When Ag$_8$Sr$_3$ (Immm, no. 71) is calculated with DFT-r2SCAN, the density is 6.77 g cm⁻³, the energy relative to the most stable decomposition products is 45 meV/atom, the cohesive energy of the solid is 2.78 eV/atom and the Fermi-level density of states is 0.36 per eV per atom. When ordered Hg$_{0.25}$Cd$_{0.75}$Te (P$\bar{4}$3m, no. 215) is calculated with r²SCAN+rVV10, the density is 6.28 g cm⁻³, the energy relative to the most stable decomposition products is 4 meV/atom and the cohesive energy of the solid is 2.27 eV/atom. We ran r²SCAN+rVV10 on marcasite-type osmium diphosphide (Pnnm, no. 58) and found that its density is 9.50 g cm⁻³, its energy relative to the most stable decomposition products is -130 meV/atom and its cohesive energy of the solid is 5.84 eV/atom. Measurements on OsP2 (Pnnm) find a density of 9.541 g/cm³ (x-ray). When V3AsTe3 (P63/m) is calculated with DFT-r2SCAN, the density is 5.96 g cm⁻³, the energy relative to the most stable decomposition products is 38 meV/atom and the cohesive energy of the solid is 3.95 eV/atom. When In$_2$Ge$_2$Te (R$\bar{3}$m, no. 166) is calculated with r²SCAN+rVV10, the density is 5.45 g cm⁻³, the energy relative to the most stable decomposition products is 102 meV/atom, the cohesive energy of the solid is 3.26 eV/atom and the Fermi-level density of states is 0.24 per eV per atom. When triclinic ErBi15Nb16O64 (#1) is calculated with DFT-r2SCAN, the density is 7.37 g cm⁻³ and the energy relative to the most stable decomposition products is 13 meV/atom. We ran DFT-r2SCAN on Sr4ZnSi3 (Pmm2) and found that its density is 3.60 g cm⁻³, its energy relative to the most stable decomposition products is 51 meV/atom, its cohesive energy of the solid is 3.29 eV/atom and its Fermi-level density of states is 0.34 per eV per atom. We ran r²SCAN+rVV10 on Sc$_2$Se$_3$ (scandium sesquiselenide) (Fddd, no. 70) (non-spin-polarized) and found that its density is 4.55 g cm⁻³ and its cohesive energy of the solid is 5.28 eV/atom. As measured, Sc2Se3 (Fddd) has a cohesive energy of 4.91 eV per atom (heats of formation). As measured, Sc2Se3 (Sc2S3 type, orthorhombic, Fddd) has a density of 4.55 g/cm³ (298 K). When V$_8$TiZr$_3$Ca$_4$O$_{32}$ (I$\bar{4}$2m, no. 121) (non-spin-polarized) is calculated with DFT-r2SCAN, the density is 3.91 g cm⁻³ and the cohesive energy of the solid is 6.30 eV/atom. When TiFeSr$_3$O$_7$ (I4mm, no. 107) is calculated with r²SCAN+U, the density is 5.21 g cm⁻³, the energy relative to the most stable decomposition products is 5 meV/atom and the Fermi-level density of states is 0.06 per eV per atom. We ran DFT-r2SCAN on HfTi3N4 (Cmmm) and found that its density is 7.77 g cm⁻³, its energy relative to the most stable decomposition products is 25 meV/atom and its Fermi-level density of states is 0.41 per eV per atom. We ran DFT-r2SCAN on theta-Fe4Al13 (C2/m) and found that its density is 3.98 g cm⁻³, its energy relative to the most stable decomposition products is -10 meV/atom, its cohesive energy of the solid is 4.07 eV/atom and its Fermi-level density of states is 0.21 per eV per atom. When it is measured, the density is 3.8415 g/cm³ (monoclinic, single crystal, X-ray). We ran DFT-r2SCAN on Hg2GeSiP4 (I-4) and found that its density is 5.97 g cm⁻³, its energy relative to the most stable decomposition products is 4 meV/atom and its cohesive energy of the solid is 2.94 eV/atom. When CrTiAs (P$\bar{6}$2m, no. 189) is calculated with DFT-r2SCAN, the density is 6.48 g cm⁻³, the energy relative to the most stable decomposition products is 82 meV/atom, the cohesive energy of the solid is 4.31 eV/atom and the Fermi-level density of states is 0.68 per eV per atom. When Al$_3$Ni$_2$Ba (Cmcm, no. 63) is calculated with DFT-r2SCAN, the density is 5.16 g cm⁻³, the energy relative to the most stable decomposition products is 42 meV/atom, the cohesive energy of the solid is 4.18 eV/atom and the Fermi-level density of states is 0.45 per eV per atom. We ran DFT-r2SCAN on ZrCu$_4$S$_4$ (I$\bar{4}$2m, no. 121) and found that its density is 4.76 g cm⁻³, its energy relative to the most stable decomposition products is 59 meV/atom and its cohesive energy of the solid is 4.38 eV/atom. When GaMgF$_5$ (C2/c, no. 15) is calculated with DFT-r2SCAN, the density is 3.80 g cm⁻³, the energy relative to the most stable decomposition products is 66 meV/atom and the cohesive energy of the solid is 4.51 eV/atom. We ran DFT-r2SCAN on PdTc$_2$Ti$_3$ (P4/mmm, no. 123) and found that its density is 8.19 g cm⁻³, its energy relative to the most stable decomposition products is -19 meV/atom, its cohesive energy of the solid is 5.76 eV/atom and its Fermi-level density of states is 0.34 per eV per atom. We ran r²SCAN+rVV10 on MnYSi (P4/nmm, no. 129) and found that its density is 4.98 g cm⁻³, its energy relative to the most stable decomposition products is -15 meV/atom, its cohesive energy of the solid is 4.89 eV/atom and its Fermi-level density of states is 0.39 per eV per atom. When tetradymite-type Sb$_2$Te$_2$Se is calculated with r²SCAN+rVV10, the density is 6.15 g cm⁻³, the energy relative to the most stable decomposition products is -11 meV/atom and the cohesive energy of the solid is 2.84 eV/atom. When Cu$_3$Th (Cmcm, no. 63) is calculated with DFT-r2SCAN, the density is 10.36 g cm⁻³, the energy relative to the most stable decomposition products is 10 meV/atom, the cohesive energy of the solid is 4.55 eV/atom and the Fermi-level density of states is 0.57 per eV per atom. We ran DFT-r2SCAN on Fe$_4$NbMg (F$\bar{4}$3m, no. 216) and found that its density is 6.98 g cm⁻³, its energy relative to the most stable decomposition products is 41 meV/atom, its cohesive energy of the solid is 4.44 eV/atom and its Fermi-level density of states is 0.33 per eV per atom. When Sr8PtSi2O14 (C2) is calculated with DFT-r2SCAN, the density is 5.35 g cm⁻³, the energy relative to the most stable decomposition products is 3 meV/atom and the cohesive energy of the solid is 5.70 eV/atom. We ran r²SCAN+rVV10 on AgZn2BO4 (Pmn21) and found that its density is 6.26 g cm⁻³, its energy relative to the most stable decomposition products is 31 meV/atom and its cohesive energy of the solid is 4.71 eV/atom. We ran DFT-r2SCAN on α-TiO (C2/m) and found that its density is 4.95 g cm⁻³, its energy relative to the most stable decomposition products is 55 meV/atom, its cohesive energy of the solid is 6.51 eV/atom and its Fermi-level density of states is 0.12 per eV per atom. When it is measured, the density is 4.93 g/cm³ (α, monoclinic, theoretical density). When TiO (phase not stated) is measured, the cohesive energy is 1238.8 kJ/mol (enthalpy of atomisation at 298.15 K). When Bi$_3$Pb$_3$Ca$_{10}$ (P$\bar{6}$2m, no. 189) is calculated with r²SCAN+rVV10, the density is 5.25 g cm⁻³, the energy relative to the most stable decomposition products is 12 meV/atom, the cohesive energy of the solid is 3.31 eV/atom and the Fermi-level density of states is 0.32 per eV per atom. When Hf2Bi (I4/mmm) is calculated with r²SCAN+rVV10, the density is 13.66 g cm⁻³, the energy relative to the most stable decomposition products is 77 meV/atom, the cohesive energy of the solid is 5.47 eV/atom and the Fermi-level density of states is 0.74 per eV per atom. We ran DFT-r2SCAN on hafnium indium carbide MAX phase (P6$_3$/mmc, no. 194) (non-spin-polarized) and found that its density is 11.44 g cm⁻³, its cohesive energy of the solid is 6.55 eV/atom and its Fermi-level density of states is 0.231 per eV per atom. In experiments on Hf2InC (P63/mmc), the density is 11.57 g/cm³ (theoretical density from lattice parameters). When Si$_2$H$_2$S$_3$ (P$\bar{4}$2$_1$c, no. 114) is calculated with r²SCAN+rVV10, the density is 2.00 g cm⁻³, the energy relative to the most stable decomposition products is -20 meV/atom and the cohesive energy of the solid is 3.87 eV/atom. When Nb2WMo (Fm-3m) is calculated with DFT-r2SCAN, the density is 11.54 g cm⁻³, the energy relative to the most stable decomposition products is 16 meV/atom, the cohesive energy of the solid is 6.70 eV/atom and the Fermi-level density of states is 0.53 per eV per atom. We ran DFT-r2SCAN on Ga$_3$NiSc$_2$ (Cm, no. 8) and found that its density is 5.94 g cm⁻³, its energy relative to the most stable decomposition products is 42 meV/atom, its cohesive energy of the solid is 4.21 eV/atom and its Fermi-level density of states is 0.47 per eV per atom. When Ti$_6$CSe$_2$ (C2/m, no. 12) is calculated with DFT-r2SCAN, the density is 5.69 g cm⁻³, the energy relative to the most stable decomposition products is 13 meV/atom, the cohesive energy of the solid is 5.40 eV/atom and the Fermi-level density of states is 0.65 per eV per atom.